Computed values

Compound	Case	Theory	Remark	Gibbs energy of reaction at 25 °C [kJ/mol]
the aqueous reaction H2O2 + SiH2(SiH3)2 → SiH(OOH)(SiH3)2 + H2	undissociated molecules at 1 mol/L in pure water, no explicit solvent	LC-ωPBE-D3(BJ)/SMD//B3LYP-D4	checked against only a few measurements	-19.9